DFT results

crystal & space group & system & method & remark & result \\
\hline
MnS (manganese sulfide) & Fm-3m & (001) facet, 12.4 Å slab & PBEsol & not the ground state & density of states within about 0.2 eV of the Fermi energy 0.610 states/eV per atom; DOS spin polarization near EF -24.12 %; largest local magnetic moment (spin contribution) 3.970 Bohr magnetons \\
AlGaNAs & P3m1 & - & PBEsol & - & density of states within about 0.2 eV of the Fermi energy 0.144 states/eV per atom \\
TaNbN2 & P-6m2 & (11-20) surface, 8.9 Å film & PBE & - & density of states within about 0.2 eV of the Fermi energy 0.358 states/eV per atom \\
ordered In0.25Al0.75 & Pmmm & (110) facet, 4.8 Å slab & LDA & doubtful & density of states within about 0.2 eV of the Fermi energy 0.540 states/eV per atom \\
pyrite-type palladium diselenide & - & (100) facet, 12.4 Å slab & PBE & - & density of states within about 0.2 eV of the Fermi energy 0.459 states/eV per atom \\
δ′-niobium nitride & P63/mmc & (10-10) facet, 10.3 Å slab & LDA+SOC & - & density of states within about 0.2 eV of the Fermi energy 0.538 states/eV per atom \\
MnP-type palladium monosilicide & Pnma & (001) facet, 6.1 Å slab & PBEsol & - & density of states within about 0.2 eV of the Fermi energy 0.456 states/eV per atom \\
CoTiSi & Pnma & (100) facet, 6.1 Å slab & PBE & - & density of states within about 0.2 eV of the Fermi energy 0.935 states/eV per atom \\